Calculated properties

low quartz (silicon dioxide), complex formed by a germanium-on-silicon substitution and the silicon vacancy (Ge_{Si}–V_{Si}), lowest-energy structure taken separately for each charge by r2SCAN (remark: depends on the cell's size; not checked against measurements) => relaxation volume (charge 0) -2.9 Å³, slope of the formation energy with tensile biaxial strain in the (001) plane (charge 0) -100 meV/%, slope of the formation energy with tensile strain under uniaxial stress along [100] (charge 0, minimum over orientations) -89 meV/%, slope of the formation energy with tensile strain under uniaxial stress along [100] (charge 0, maximum over orientations) 29 meV/%
Si(111), with one OH on each top Si atom, etch step (*Si)3Si(OH) + HF(g) + H2O(g) → (*Si)3SiF + H2O(g) + H2O(g) (HF replacing OH, with H2O as the proton's relay), 1.15 nm² cell by rev-vdW-DF2//r²SCAN+rVV10 (remark: r2SCAN+rVV10 missed its lab check on barriers; a higher saddle may lie on the way) => activation barrier (from the adsorbed state) 0.87 eV, transition-state energy (relative to the separated reactants) -0.84 eV, reverse barrier (from the adsorbed products) 0.60 eV, overall barrier (largest rise from any state to a later one, desorption included) 1.43 eV
the gas-phase protolysis NbF5 + HBr → NbBrF4 + HF by ωB97X-D3(BJ) => Nb-Br distance (new bond in the first product) 2.40 Å, Nb-Br Mayer bond order (new bond in the first product) 1.13, Hirshfeld charge on the Nb in the first product 1.02 e, H-F distance (new bond in the second product) 0.93 Å, H-F Mayer bond order (new bond in the second product) 0.97
rutile stannic oxide, cadmium-on-tin substitution (Cd_{Sn}), charge 0, spin 1, about D2h symmetry, nucleus: O with 2 Sn at 2.04 Å and 1 Cd at 2.12 Å, 3.02 Å from the atom with the most spin, mean of 2 alike by HSE06 => net p spin on the atom (in its PAW sphere) 0.204 electrons
a-InGaZnO4 obtained at a quenching rate of 3 K ps⁻¹, O atom (bonded to 3 In and 1 Zn; 3.48 Å from the defect) at an O vacancy with one H 2.3 Å away (charge -1; as H on metal; the missing O was bonded to 2 In and 1 Ga; the metals nearest to the vacant site are Ga at 1.4 Å, In at 1.8 Å, In at 2.2 Å, Ga at 3.3 Å and Zn at 3.5 Å) by LAK on r²SCAN geometries (remark: such values missed their lab check; a learned potential made the glass; metals trap two of the electrons, and in HSE06 such forms are almost never as stable as charge +1) => quadrupole coupling C_Q of ¹⁷O -2.28 MHz
(100)-oriented freestanding β-Ga2O3 (C2/m) film 6 cation layers thick, indexed on a 12.2 × 3.0 × 5.8 Å cell, 2×1 cell, bare, doped with 2 N for O and 1 O vacancy per 35 Å² cell, dopants in the outermost cation layer by r²SCAN+rVV10 (remark: not checked against measurements) => solution energy (taking up NH3 and giving off H2O) 2.367 eV per N, change on doping in the vacuum-level step (face near the dopants minus far face) 0.77 eV
2H-aluminum nitride, complex formed by a hafnium-on-aluminum substitution and a sulfur-on-nitrogen substitution (Hf_{Al}–S_{N}), lowest-energy structure taken separately for each charge by DD-r²SCAN (remark: not checked against measurements) => lowest principal value of the elastic dipole (positive if it expands the crystal) (charge 0) 27.0 eV, middle principal value of the elastic dipole (positive if it expands the crystal) (charge 0) 30.5 eV, highest principal value of the elastic dipole (positive if it expands the crystal) (charge 0) 30.5 eV
3C-silicon carbide, complex formed by a boron-on-carbon substitution and a nitrogen-on-carbon substitution (B_{C}–N_{C}), 3C polytype, charge +1, spin 1/2, about Cs symmetry, nucleus: C with 4 Si at 1.87 to 1.89 Å, 3.1 Å from the atom with the most spin, mean of 2 alike by r²SCAN on HSE06 geometries (remark: in a test radical the isotropic part was over 25% off the all-electron value) => isotropic ¹³C hyperfine coupling a 3.96 MHz, axial ¹³C hyperfine coupling b (A∥ = a + 2b) 2.60 MHz